Ir incorporated on the Cu sublattice (Ir_Cu) in spinel GeCu₂O₄ (I4₁/amd, no. 141) (site fraction 1/8) was studied in r²SCAN, where its net spin magnetisation per cell equals 0.000 Bohr magnetons and its maximum local spin moment equals 0.684 Bohr magnetons.
Within GGA-PBEsol, Sb incorporated on the Si sublattice (Sb_Si) in wurtzite-stannite MgCu₂SiS₄ (site fraction 1/4) is found to have a net spin magnetisation per cell of 0.962 Bohr magnetons and a maximum local spin moment of 0.135 Bohr magnetons.
Zr incorporated on the vanadium sublattice (Zr_V) in monoclinic Na₃VF₆ (site fraction 1/4) was studied in r2SCAN+D3(BJ), where its net spin magnetisation per cell equals 7 Bohr magnetons and its maximum local spin moment equals 1.927 Bohr magnetons.
Within WC, Re incorporated on the Mg sublattice (Re_Mg) in zinc-blende MgSe (F4̄3m, no. 216) (site fraction 1/27) (remark: doubtful: the moment doesn't fit the electron count, so bands are partly filled on this k-mesh) is found to have a net spin magnetisation per cell of 0.894 Bohr magnetons and a maximum local spin moment of 0.437 Bohr magnetons.
Sc incorporated on the Ca sublattice (Sc_Ca) (11-fold site) in Ca₃SiO (Imma, no. 74) (4.17% Sc-doped) was studied in HSE (remark: doubtful), where its net spin magnetisation per cell equals 0.250 Bohr magnetons and its maximum local spin moment equals 0.117 Bohr magnetons.
Within HLE16, Mo substituting for Ti in Mg2TiO4 (P4122) (1 in 4) is found to have a net spin magnetisation per cell of 2.001 Bohr magnetons and a maximum local spin moment of 1.905 Bohr magnetons.
Within LDA, neutral antisite Hg on the Al sublattice (Hg_Al) in KHg₂AlS₄ (I222, no. 23) (cell size N_atoms = 32) (remark: doubtful: the moment doesn't fit the electron count, so bands are partly filled on this k-mesh) is found to have a net spin magnetisation per cell of 0.565 Bohr magnetons and a maximum local spin moment of 0.054 Bohr magnetons.
Within GGA-PBEsol, Fe incorporated on the Zn sublattice (Fe_Zn) in ZnN₆ (C2, no. 5) (site fraction 1/4) is found to have a net spin magnetisation per cell of 4 Bohr magnetons and a maximum local spin moment of 3.089 Bohr magnetons.
Within PBEsol+U, In incorporated on the Cu sublattice (In_Cu) in CuBC₄N₄ (P4̄3m, no. 215) (site fraction 1/4) is found to have a net spin magnetisation per cell of 1.998 Bohr magnetons.
Mg incorporated on the Na sublattice (Mg_Na) in NaBiF₆ (R3̄, no. 148) (site fraction 1/4) was studied in GGA-PBEsol (remark: doubtful), where its net spin magnetisation per cell equals 0.405 Bohr magnetons and its maximum local spin moment equals 0.023 Bohr magnetons.
Within r2SCAN+D3(BJ), In substituting for Cd in Rb2CdSbH (P21/m) (1 in 6) is found to have a net spin magnetisation per cell of 1 Bohr magnetons and a maximum local spin moment of 0.058 Bohr magnetons.
Within DD-r2SCANH, Ag substituting for Mg in MgGeP2 (I-42d) (6.25% Ag) (remark: doubtful) is found to have a net spin magnetisation per cell of 1 Bohr magnetons.
Within GGA-PBEsol, Y incorporated on the Zr sublattice (Y_Zr) (4-fold site) in Zr₃TiO₈ (Fmm2, no. 42) (site fraction 1/6) (remark: doubtful: it relaxed to a cell whose proportions differ from the given one's by over 8%) is found to have a net spin magnetisation per cell of 0.914 Bohr magnetons and a maximum local spin moment of 0.095 Bohr magnetons.
Within GGA-PBEsol, Ag incorporated on the Mn sublattice (Ag_Mn) in τ-MnAl (site fraction 1/16) (remark: doubtful) is found to have a net spin magnetisation per cell of 32.99 Bohr magnetons.
Within r2SCAN+D3(BJ)-ATM, a neutral As vacancy (site 3 of 4) in InAl5P2As4 (P1) (24-atom cell) is found to have a net spin magnetisation per cell of 0.905 Bohr magnetons and a maximum local spin moment of 0.102 Bohr magnetons.
Within LDA+U, a neutral vacancy on the H sublattice (V_H) (site 2 of 2) in CsH₄MnO₂F₄ (C2/c, no. 15) (cell size N_atoms = 24) is found to have a net spin magnetisation per cell of 7 Bohr magnetons and a maximum local spin moment of 3.749 Bohr magnetons.